DFT results

| compound | case | theory | remark | infrared intensity (per cell, field normal to the surface) [km/mol] |
|---|---|---|---|---|
| amorphous SiO2 with 4.1 OH/nm² | band of the C-C stretch of CH bonded to two C and Hf (mixed with the skeletal bend at Hf bonded to five C, N and two O; the lower in wavenumber of 2 such; one mode per cell) at the reacting site after the step O-H* + O-Hf(C5H5)(NMe2)2* → (O)2Hf(C5H5)(NMe2)* + HNMe2 (earlier: HfCp(NMe2)3 binds at O-H and loses NMe2 as HNMe2), supercell cross-section 1.5 nm² | r2SCAN+rVV10 | not checked against measurements; one small patch, and a learned potential made the glass; the product may have lower forms | 1.4 |
| hydroxylated monoclinic HfO2(-111), with 2.3 terminal OH and 2.3 bridging OH per nm² | band of the skeletal bend at Hf bonded to seven O (mixed with the skeletal bend at Mo bonded to Cl and four O; 3 modes per cell) at the reacting site after the step O-H* + MoO2Cl2 → O-MoO2Cl* + HCl, 1.3 nm² cell | r2SCAN+rVV10 | not checked against measurements; the product may have lower forms; less sure, as it couples to atoms that were held | 37 |
| otherwise H-covered Si(110) | band of the bend of SiH bonded to three Si (2 modes per cell) at the reacting site after the step SiH2CH3* → SiH* + CH4(g) (at two bonded surface atoms (Si-SiH2CH3 and Si-H)), 1.3 nm² cell | DFT-PBEsol | not checked against measurements; the product may have lower forms | 2.1 |
| NH2/H-terminated AlN(10-10) (one NH2 on each surface Al, one H on each surface N) | band of the rock of CH3 bonded to N (the highest in wavenumber of 3 such; 3 modes per cell) at the reacting site after the step N-H* + Hf(NMe2)4 → N-Hf(NMe2)3* + HNMe2, supercell cross-section 0.9 nm² | r2SCAN+rVV10 | not checked against measurements; noisy force constants; the product may have lower forms | 13 |
| Si0.5Ge0.5(100)-(2×1) with the single dangling bond of every dimer atom passivated by H | band of the antisymmetric deformation of CH3 bonded to Si (6 modes per cell) at the reacting site after the step Si-H* + SiMe3(NMe2) → Si-SiMe3* + HNMe2, supercell cross-section 1.2 nm² | rev-vdW-DF2 | not checked against measurements; one random arrangement of the alloy; the product may have lower forms | 7.1 |
| (0001)-oriented α-Al2O3 with a hydroxylated surface (15.3 bridging OH sites/nm²) | band of the bend of OH bonded to two Al (mixed with the Mo-O stretch of O bonded to Al and Mo; the 2nd highest in wavenumber of 5 such; one mode per cell) at the reacting site after the step O-H* + MoCl5 → O-MoCl4* + HCl, supercell cross-section 1.4 nm² | r2SCAN+rVV10 | not checked against measurements; the product may have lower forms | 41 |
| otherwise H-terminated Ge(110) | band of the Ge-H stretch of GeH bonded to three Ge (2 modes per cell) at the reacting site before the step SiH3* → SiH* + H2(g) (at two bonded surface atoms (Ge-SiH3 and Ge-H)), supercell cross-section 1.4 nm² | DFT-PBEsol | not checked against measurements | 24 |
| hydroxylated MgO(111), with 13.1 bridging OH per nm² | band of the O-H stretch of OH bonded to three Mg (4 modes per cell) at the reacting site before the step O-H* + SiMe3(NMe2) → O-SiMe3* + HNMe2, supercell cross-section 0.9 nm² | r2SCAN+rVV10 | not checked against measurements | 8.7 |
| β-Si3N4(0001) with 6.0 NH2/nm² and 6.0 NH/nm² | band of the antisymmetric N-C stretch of CH3 bonded to N (mixed with the skeletal bend at Si bonded to two C and two N; one mode per cell) at the reacting site after the step N-H* + SiMe2(NMe2)2 → N-SiMe2(NMe2)* + HNMe2, supercell cross-section 1.5 nm² | rev-vdW-DF2 | not checked against measurements; the product may have lower forms | 3.6 |
| bare Ru(0001) | band of the symmetric Ru-O stretch of O bonded to three Ru (2 modes per cell) at the reacting site after the step O2 → O* + O* (O2 dissociates at its O-O bond), 1.0 nm² cell | rev-vdW-DF2 | not checked against measurements; the product may have lower forms | 7.4 |
| clean Si0.75Ge0.25(001)-2×1 | band of the Si-Si stretch of SiH2 bonded to Si (one mode per cell) at the reacting site after the step Si2H6(g) → Si2H5* + H* (at the two atoms of one dimer (bare Si and bare Si)), 2.4 nm² cell | DFT-PBEsol | not checked against measurements; the product may have lower forms | 0.8 |
| Pt(111), with a quarter layer of O in fcc hollows (2×2) | band of the antisymmetric Pt-O stretch of O bonded to three Pt (8 modes per cell), supercell cross-section 1.1 nm² | DFT-PBEsol | not checked against measurements | 0.0 |